ωB97M-V/SMD//B3LYP-D4 gives the aqueous cleavage of the Si-O bond of SiH3-OSiH3 (a cluster model of hydrogen silsesquioxane) by HF (3 further explicit waters, etchant at 1 mol/L, associative path) (remark: this method missed its lab check; no saddle was found, so a constrained structure stands in for it) an electronic energy of the third transition state relative to the separated reactants (Si-O breaks) of -15.5 kJ/mol.

ωB97M-V/SMD//B3LYP-D4 predicts that the HF-aided reaction of Si(NHSiH₃)₂F-NHSiH₃ (SiN cluster model) with liquid water to break the Si-N bond (1 M etchant, 3 more waters treated explicitly, associative channel) (remark: this method missed its lab check) has an electronic energy of the third transition state relative to the separated reactants (Si-N breaks) of -36.6 kJ/mol and an electronic energy of the product complex relative to the separated reactants of -77.7 kJ/mol.

ωB97M-V/SMD//B3LYP-D4 predicts that the aqueous-phase reaction of Ge(OH)₃-OH with HF and H₃O⁺ that breaks the Ge–O bond (3 additional explicit water molecules, 1 M preassociated etchant, associative pathway) (remark: this method missed its lab check) has an electronic energy of the third transition state relative to the separated reactants (Ge-O breaks) of -53.9 kJ/mol and an electronic energy of the product complex relative to the separated reactants of -65.5 kJ/mol.

ωB97M-V/SMD//B3LYP-D4 gives aqueous-phase scission of the indium–arsenic bond in InCl₂(H₂O)-AsH₂ (a molecular model for InAs) by HCl (3 more waters included explicitly, 1 mol dm⁻³ etchant with its components already associated, metal first takes up the new ligand) (remark: this method missed its lab check; the vibrations don't confirm a saddle; includes the metal's uptake of water; the metal may hold too few waters) an electronic energy of the third transition state relative to the separated reactants (In-As breaks) of -54.5 kJ/mol.